Calculated properties

Crystal  Symmetry  Method  Result
Rb₆SeI₂Br₂  C2/m, monoclinic  r2SCAN+rVV10  mean Bader charge (Rb) 0.81 e; mean Bader charge (Se) -1.51 e; mean Bader charge (I) -0.84 e; mean Bader charge (Br) -0.85 e
Al₃WZr₂  R3̄m, rhombohedral  r2SCAN  mean Bader charge (Zr) 1.24 e; mean Bader charge (W) -3.95 e; mean Bader charge (Al) 0.49 e
RhPt₂Te₆  P3̄1m, trigonal  r2SCAN+rVV10  mean Bader charge (Pt) -0.45 e; mean Bader charge (Rh) -0.20 e; mean Bader charge (Te) 0.18 e
InSc₂Si  Amm2, orthorhombic  r2SCAN  mean Bader charge (Sc) 1.48 e; mean Bader charge (In) -1.31 e; mean Bader charge (Si) -1.66 e
CaZn2Al6  P4/mmm  r2SCAN  mean Bader charge (Ca) 1.37 e; mean Bader charge (Zn) -1.23 e; mean Bader charge (Al) 0.18 e
AlY₄Si₃  Pmm2, orthorhombic  r2SCAN  mean Bader charge (Y) 1.51 e; mean Bader charge (Al) -0.54 e; mean Bader charge (Si) -1.83 e
In₂Mg₂Ba  I4/mmm, tetragonal  r2SCAN  mean Bader charge (Ba) 1.22 e; mean Bader charge (Mg) 1.28 e; mean Bader charge (In) -1.89 e
PbRb₂SbH  P2₁/m, monoclinic  r2SCAN+rVV10  mean Bader charge (Rb) 0.77 e; mean Bader charge (Pb) 0.12 e; mean Bader charge (Sb) -0.88 e; mean Bader charge (H) -0.78 e
MgRb₃Cs₃F₈  R3̄m, rhombohedral  r2SCAN  mean Bader charge (Cs) 0.90 e; mean Bader charge (Rb) 0.89 e; mean Bader charge (Mg) 1.80 e; mean Bader charge (F) -0.89 e
Ti5Fe4Pd  P4/mmm  r2SCAN  mean Bader charge (Ti) 1.24 e; mean Bader charge (Fe) -1.24 e; mean Bader charge (Pd) -1.26 e
MnNb₂Ti₄  C2/m, monoclinic  r2SCAN  mean Bader charge (Ti) 0.67 e; mean Bader charge (Nb) -0.72 e; mean Bader charge (Mn) -1.25 e
MoTmO₄Br  P1̄, triclinic  r2SCAN  mean Bader charge (Tm) 2.26 e; mean Bader charge (Mo) 2.78 e; mean Bader charge (O) -1.08 e; mean Bader charge (Br) -0.70 e
Al₃PdNiCoZr₃  P6̄, hexagonal  r2SCAN  mean Bader charge (Zr) 1.50 e; mean Bader charge (Co) -1.99 e; mean Bader charge (Ni) -2.98 e; mean Bader charge (Pd) -2.27 e; mean Bader charge (Al) 0.92 e
Ir₃RhK₄Se₈  R3̄m, rhombohedral  r2SCAN  mean Bader charge (K) 0.78 e; mean Bader charge (Rh) 0.34 e; mean Bader charge (Ir) 0.25 e; mean Bader charge (Se) -0.53 e
CaMgTi2O6  C2/c  r2SCAN  mean Bader charge (Ca) 1.64 e; mean Bader charge (Mg) 1.75 e; mean Bader charge (Ti) 2.28 e; mean Bader charge (O) -1.32 e
K3Ta2AsSe11  Cc  r2SCAN+rVV10  mean Bader charge (K) 0.84 e; mean Bader charge (Ta) 1.86 e; mean Bader charge (As) 0.44 e; mean Bader charge (Se) -0.61 e
Cs₃Sb₂  C2/c, monoclinic  r2SCAN+rVV10  mean Bader charge (Cs) 0.68 e; mean Bader charge (Sb) -1.02 e
Ga₅AgRu₄  P4/mmm, tetragonal  r2SCAN  mean Bader charge (Ru) -0.59 e; mean Bader charge (Ag) -0.23 e; mean Bader charge (Ga) 0.52 e
IrV₃Hf₂  R3̄m, rhombohedral  r2SCAN  mean Bader charge (Hf) 1.28 e; mean Bader charge (V) 0.07 e; mean Bader charge (Ir) -2.77 e
SnBaS₂  Pmc2₁, orthorhombic  r2SCAN+rVV10  mean Bader charge (Ba) 1.45 e; mean Bader charge (Sn) 0.91 e; mean Bader charge (S) -1.18 e
Au₂PtNi  R3m, rhombohedral  r2SCAN  mean Bader charge (Ni) 0.45 e; mean Bader charge (Pt) -0.25 e; mean Bader charge (Au) -0.10 e
InAu₃Ca₃  Pnma, orthorhombic  r2SCAN  mean Bader charge (Ca) 1.40 e; mean Bader charge (Au) -1.36 e; mean Bader charge (In) -0.12 e
Ta6Mo5Fe  Immm  r2SCAN  mean Bader charge (Ta) 0.61 e; mean Bader charge (Mo) -0.60 e; mean Bader charge (Fe) -0.71 e
PtIrZr₂  Amm2, orthorhombic  r2SCAN  mean Bader charge (Zr) 1.75 e; mean Bader charge (Ir) -1.78 e; mean Bader charge (Pt) -1.73 e
InHgNa  P6̄m2, hexagonal  r2SCAN  mean Bader charge (Na) 0.81 e; mean Bader charge (Hg) -0.68 e; mean Bader charge (In) -0.13 e
IrMgLi₂  P4̄3m, cubic  r2SCAN  mean Bader charge (Li) 0.84 e; mean Bader charge (Mg) 1.49 e; mean Bader charge (Ir) -3.16 e
AcRe2O8Br  C2/m  r2SCAN  mean Bader charge (Ac) 2.43 e; mean Bader charge (Re) 2.97 e; mean Bader charge (O) -0.96 e; mean Bader charge (Br) -0.71 e
HfScY₂N₄  P2/m, monoclinic  r2SCAN  mean Bader charge (Y) 1.86 e; mean Bader charge (Sc) 1.85 e; mean Bader charge (Hf) 2.26 e; mean Bader charge (N) -1.96 e
Al₃RhLa₂  P6₃/mmc, hexagonal  r2SCAN  mean Bader charge (La) 1.15 e; mean Bader charge (Rh) -2.54 e; mean Bader charge (Al) 0.08 e
LaAu4Zn2  I4/mmm  r2SCAN  mean Bader charge (La) 1.69 e; mean Bader charge (Au) -0.66 e; mean Bader charge (Zn) 0.48 e
MgZrSb  P4/nmm  r2SCAN  mean Bader charge (Mg) 1.52 e; mean Bader charge (Zr) 0.57 e; mean Bader charge (Sb) -2.03 e
Cu₄Y₃Ge₄  Immm, orthorhombic  r2SCAN  mean Bader charge (Y) 1.73 e; mean Bader charge (Cu) -0.42 e; mean Bader charge (Ge) -0.88 e